## Ti3Pt3GeSi2 (Imm2), neutral Ti vacancy (site 1 of 2), 36-atom cell, from the pure elements
SevenNet-l3i5 (machine-learned potential) results
ΔE_f: 2.86 eV

## CsRbAgSb (#11), neutral cesium vacancy (V(Cs)), supercell of 32 atoms
vdW-DF2 results
total spin magnetic moment of the cell: 0.982 Bohr magnetons
highest spin magnetic moment among all atomic sites: 0.050 Bohr magnetons

## ordered MoS0.5Se0.25Te1.25 (#156), substitutional arsenic impurity at the sulfur site (As(S)) (site 2 of 2), 1 out of 6
TPSS results
remark: doubtful: it includes the strain energy of another functional's geometry
substitutional energy: 1.15 eV

## Ga2AlAs2Sb (#6), neutral arsenic vacancy (V(As)) (site 2 of 4), supercell of 24 atoms
SCAN results
remark: doubtful: the moment doesn't fit the electron count, so bands are partly filled on this k-mesh
total spin magnetic moment of the cell: 0.629 Bohr magnetons
highest spin magnetic moment among all atomic sites: 0.048 Bohr magnetons

## MnGa3 (#69)
optB86b-vdW results
DOS within ~0.4 eV of E_F: 0.529 states/eV per atom
spin polarization near the Fermi level: 7.07 %
highest spin magnetic moment among all atomic sites: 2.870 Bohr magnetons

## NaIn2GaF6 (#225), neutral gallium-on-sodium antisite (Ga(Na)), 40-atom supercell, referenced to the pure elements
DFT-r2SCAN results
ΔE_f: 3.81 eV

## CuCd2GaTe4 (#121), substitutional indium impurity at the cadmium site (In(Cd)), 1 out of 8
r2SCAN+SOC results
remark: doubtful: it includes the strain energy of another functional's geometry
substitutional energy: 0.93 eV

## HfZr2B6 (#162), neutral zirconium vacancy (V(Zr)), supercell of 27 atoms
DFT-HSE06 results
DOS within ~0.4 eV of E_F: 0.150 states/eV per atom

## ordered PbSnS0.5Se1.5 (110) surface (#99), film thickness 14.9 Å
DFT (LDA) results
remark: doubtful: it includes the strain energy of another functional's geometry
specific surface energy: 0.38 J/m^2

## CaAu2SiSe4 (I222)
PBEsol+D3(BJ) results
volume per atom: 23.0 Å3/atom

## In7P6Sb (#160), neutral interstitial phosphorus (P(i)), 42-atom supercell, referenced to the pure elements
DFT-r2SCAN results
ΔE_f: 2.48 eV

## Ti2Ta (10-11) surface (#191), film thickness 4.5 Å
DFT-HSE06 results
remark: doubtful: it includes the strain energy of another functional's geometry
specific surface energy: 2.28 J/m^2

## ordered Zr0.25Ti0.75SiO4 (#5)
MACE-MPA-0+D3(BJ) (machine-learned potential) results
volume per atom: 9.2 Å3/atom

## Cr5Rh (#123)
DFT-PBEsol results
remark: doubtful
length of lattice vector a: 2.830 Å
lattice constant c: 8.787 Å
density ρ: 8.560 g/cm3
⟨d_NN⟩: 2.440 Å
shortest interatomic distance: 2.396 Å

## Cd2HgS2Se (#119), neutral mercury-on-cadmium antisite (Hg(Cd)), 30-atom supercell, referenced to the pure elements
optB88-vdW results
ΔE_f: 0.73 eV

## YAlCO (11-20) surface (#186), film thickness 6.9 Å
GW (G₀W₀@r2SCAN) results
calculated minimum direct band gap: 2.839 eV